Simulation summary

## zero-bias junction of FE ZrO2(001) (Pca2_1) with C-terminated TaC(111) on both sides, 8 cation planes thick, rock-salt TaC strained to fit the film, abrupt single-domain model, polarization counted from cubic fluorite
LDA on r2SCAN+rVV10 geometries results
remark: not checked against measurements; an electrode reconstructed
out-of-plane electric field in the film (negative if it opposes the polarization): 2.0 MV/cm

## Hf at the Σ7 (21-30)[0001] symmetric tilt grain boundary in hcp Ru, one solute atom per 0.61 nm²
PBEsol results
remark: only its sign in r2SCAN was checked against measurements; the host has moments that may be an artifact
Rice-Wang change in the work of separation per solute atom (negative if embrittling) (solute at its most stable site on either fracture surface): 0.15 eV

## molybdenum silicide MoSi2 (I4/mmm), Co diffusion by exchange with a vacancy, on Si's site, paired with a vacancy of Si
r²SCAN results
remark: not checked against measurements; may not be converged with the cell's size
solute-vacancy binding energy (positive if they attract): -0.15 eV

## gaseous GaMe2(hmds)⁺, doublet, cation of: (bis(trimethylsilyl)amido)dimethylgallium
ωB97X-D3(BJ) results
Hirshfeld charge on the Ga atom: 0.56 e
Hirshfeld charge on each methyl ligand: -0.07 e
Hirshfeld charge on the bis(trimethylsilyl)amido ligand: 0.57 e
Hirshfeld spin population on the Ga atom: 0.02
Hirshfeld spin population on each methyl ligand: 0.03
Hirshfeld spin population on the bis(trimethylsilyl)amido ligand: 0.93

## gaseous SF2Cl, name: chlorodifluorosulfur
G0W0@ωB97X-D3(BJ)//ωB97X-D3(BJ) results
remark: not checked against measurements
binding energy of occupied level 1 (counted from the highest, with levels of like energy grouped): 10.4 eV
binding energy of occupied level 2 (counted from the highest, with levels of like energy grouped): 11.8 eV
binding energy of occupied level 3 (counted from the highest, with levels of like energy grouped): 12.1 eV
binding energy of occupied level 4 (counted from the highest, with levels of like energy grouped): 12.2 eV
binding energy of occupied level 5 (counted from the highest, with levels of like energy grouped): 12.4 eV
binding energy of occupied level 6 (counted from the highest, with levels of like energy grouped): 13.3 eV

## wurtzite GaN (P63mc), vacancy-Mn pair (V(Ga)–Mn(Ga)), charge +1, spin 2, about C1 symmetry, nucleus: Mn with 4 N at 1.68 to 1.86 Å, part of the defect and with the most spin
HSE06 results
remark: transition-metal guests' couplings missed their lab check; a state with opposed spins is lower; the ground state is unsure; the orbital term is left out, and may be large
isotropic ⁵⁵Mn hyperfine coupling a: -39.6 MHz
axial ⁵⁵Mn hyperfine coupling b (A∥ = a + 2b): -18.4 MHz

## gaseous BMe2(iPr), name: isopropyldimethylborane
binary-encounter-Bethe (BEB) theory on G0W0 levels//ωB97X-D3(BJ) results
remark: this method missed its lab check
peak total electron-impact ionization cross section: 17.6 Å²

## the reaction Ni(tmeda)Cl* + Al(C2H5)3Cl* → Ni(tmeda)(C2H5)Cl* + Al(C2H5)2Cl* on Al-terminated Ni2Al3(10-11), tmeda: tetramethylethylenediamine
harmonic transition-state theory on r2SCAN+rVV10//rev-vdW-DF2 results
remark: the same calculation in rev-vdW-DF2 missed its lab check on barriers; the path may rise further; only an estimate, as no saddle converged
log10 of the forward rate constant in s⁻¹ (200 °C, per site at unit coverages): -0.6
log10 of the forward rate constant in s⁻¹ (300 °C, per site at unit coverages): 1.5
log10 of the forward rate constant in s⁻¹ (400 °C, per site at unit coverages): 3.0